Calculated properties

Q: What does DFT (PBEsol) give for Pd5AgSi (P4/mmm)?
A: The density of states within about 0.4 eV of the Fermi energy is 0.560 states/eV per atom.